[hybrid DFT (HSE06)] rhombohedral yttrium oxyfluoride, point defect N_F: nearest-neighbour N–O distance, charge state +4 = 1.24 Å, nitrogen displacement from the lattice site in the +4 charge state = 0.39 Å, nearest-neighbour N–O distance, charge state +3 = 1.35 Å, nitrogen displacement from the lattice site in the +3 charge state = 0.25 Å, nearest-neighbour N–O distance, charge state +2 = 1.25 Å, nitrogen displacement from the lattice site in the +2 charge state = 1.33 Å